Calculations on Ba3BiN4 [Immm] with r2SCAN yield a Fermi velocity (RMS average) of 2.72 10⁵ m/s, an a-axis plasma energy ħω_p of 2.53 eV, a Drude plasma frequency for E ∥ b of 0.43 eV and a c-axis plasma energy ħω_p of 2.44 eV.
Calculations on rhombohedral nitrosyl hexafluorophosphate [R3m] with HSE06 yield a calculated E_g (direct) of 4.13 eV.
Calculations on the (114) surface of tetragonal ScCoGa2Al11 [P4mm] (spin-unpolarized) with PBEsol yield a surface energy σ of 1.18 J/m^2.
With r2SCAN+rVV10, we obtain for Li3Ti4Ni4In3Sn [R3m] a formation energy of -0.40 eV per atom.
Calculations on triclinic Rb4Hf4Ge3O16 [P1] with r2SCANh (remark: without LO-TO splitting) yield a highest optical phonon frequency at Γ of 862 1/cm.
With r2SCAN, we obtain for hexagonal LiRu7Rh4 [P-6m2] (spin-unpolarized) a V/N of 13.6 Å3/atom.
Calculations on rhombohedral Nb2CH [R-3m] with r2SCAN yield an incompressibility of 240 GPa.
With r2SCAN, we obtain for the (101) surface of TiSi5O12 [C2] an ionization energy of 8.19 eV.
Calculations on monoclinic ordered ZnHf0.5Ti0.5N2 [Cc] with PBEsol yield a ρ_calc of 7.63 g/cm3 and a decomposition energy (negative if stable) of 48 meV atom⁻¹.
With r2SCAN+rVV10, we obtain for the (105) surface of tetragonal YI2 [I4/mmm] a surface energy σ of 0.24 J/m^2.
Calculations on hexagonal NaMgB4 [P6/mmm] (spin-orbit: if heavy) with anisotropic Eliashberg theory in r2SCAN yield an anisotropic Eliashberg T_c (r2SCAN, with any spin-orbit correction) of 46.2 K.
Calculations on tetragonal RuOsBe2Ge2 [P4mm] with r2SCAN yield an incompressibility of 216 GPa.
With r2SCAN+rVV10, we obtain for tetragonal Sr3Ag8TiNb3O13 [P4/n] a formation energy of -2.22 eV per atom.
Calculations on monoclinic V6C5 [C2/m] (element: V) with a learned potential, harmonic, on a structure that the potential relaxed and DFT didn't yield a lowest zone-center optical phonon frequency (MLIP, imaginary shown as negative) of 236 1/cm, a MLIP highest zone-center phonon frequency without the non-analytical correction of 797 1/cm, a phonon ω_min over cell-doubling q (ML potential, < 0 if imaginary) of 162 1/cm, a frequency of the most unstable phonon mode with a machine-learned interatomic potential (negative, or 0 if all modes are stable) of 0 1/cm, a highest phonon wavenumber calculated with a machine-learning force field of 803 1/cm and a mean phonon frequency ⟨ω⟩ (MLIP) of 461 1/cm.
With r2SCAN, we obtain for the (121) surface of orthorhombic TiV2B4 [Immm] a workfunction of 4.57 eV.
Calculations on trigonal Nd3N2S [P-3m1] with r2SCAN yield a shear modulus G of 78 GPa and a Young's modulus E of 193 GPa.